DFT results

| compound | space group | case | theory | remark | result |
|---|---|---|---|---|---|
| VSnPtSe6 | #156 | under uniaxial strain of +1% in the [11-20] direction | rev-vdW-DF2 | - | density of states within about 0.2 eV of the Fermi energy 0.371 states/eV per atom; DOS spin polarization near E_F 70.25 %; largest atomic spin magnetic moment 1.433 μB; strain energy per atom 0.518 meV/atom; uniaxial tensile stress (negative in compression) 0.752 GPa |
| Pb2CrSe2Te | #156 | - | r²SCAN | doubtful: it includes the strain energy of another functional's geometry | E_form -0.50 eV atom⁻¹ |
| In3AuSn | #8 | (001) in-plane biaxial strain of +2.4% | PET-MAD-S 1.6 (machine-learned potential) | - | atomic volume 25.1 A^3/atom |
| B3N2P | #194 | - | rVV10 | doubtful | VRH shear modulus G 49.33 GPa; Young's modulus (Voigt–Reuss–Hill average) 126.6 GPa; elastic constant C11 516.7 GPa; elastic constant C12 204.8 GPa; elastic constant C13 -0.56 GPa; elastic constant C33 33.52 GPa |